Crystal & Case & Functional & Remark & Result \\
\hline
an isolated pair of neutral V and Co atoms & lowest electronic state found, head-on collision, by centre-of-mass energy & scalar-relativistic CCSD(T) & not checked against measurements; less sure, as one determinant describes the pair poorly & minimum internuclear distance at a collision energy of 1 eV 1.502 Å; minimum internuclear distance at a collision energy of 3 eV 1.413 Å; minimum internuclear distance at a collision energy of 3000 eV 0.3497 Å \\
an isolated pair of neutral Tc and Pb atoms & lowest electronic state found, head-on collision, by centre-of-mass energy & scalar-relativistic CCSD(T) & not checked against measurements; lacks spin-orbit coupling, which matters here; less sure, as one determinant describes the pair poorly & minimum internuclear distance at a collision energy of 1 eV 2.081 Å; minimum internuclear distance at a collision energy of 3 eV 1.984 Å; minimum internuclear distance at a collision energy of 30 eV 1.557 Å \\
an isolated pair of neutral Sc and La atoms & lowest electronic state found, head-on collision, by centre-of-mass energy & scalar-relativistic CCSD(T) & not checked against measurements; a point of its curve is missing; less sure, as one determinant describes the pair poorly & minimum internuclear distance at a collision energy of 30 eV 1.445 Å \\
free pair of neutral cobalt and rhodium atoms & head-on approach along the lowest potential curve found, at the stated c.m. energy & scalar-relativistic CCSD(T) & not checked against measurements & minimum internuclear distance at a collision energy of 100 eV 1.019 Å; minimum internuclear distance at a collision energy of 300 eV 0.806 Å; minimum internuclear distance at a collision energy of 1000 eV 0.603 Å; minimum internuclear distance at a collision energy of 3000 eV 0.4281 Å \\
an isolated pair of neutral Re and Os atoms & lowest electronic state found, head-on collision, by centre-of-mass energy & scalar-relativistic r²SCAN & not checked against measurements & minimum internuclear distance at a collision energy of 300 eV 0.989 Å; minimum internuclear distance at a collision energy of 1000 eV 0.765 Å; minimum internuclear distance at a collision energy of 3000 eV 0.582 Å \\
an isolated pair of neutral Rh and Xe atoms & lowest electronic state found, head-on collision, by centre-of-mass energy & scalar-relativistic CCSD(T) & not checked against measurements & minimum internuclear distance at a collision energy of 1000 eV 0.721 Å; minimum internuclear distance at a collision energy of 3000 eV 0.521 Å \\